First-principles data

When TiIrO4 [No. 164] is calculated with DFT (r2SCAN) (remark: the magnetic order is undecided), the maximum on-site magnetic moment is 0.08 μ_B, the magnetic polarization J is 0.03 T, the magnitude of the spin polarisation P at the Fermi energy is 1 % and the E(lowest non-FM order) − E(FM) is 0.0 meV per magnetic atom.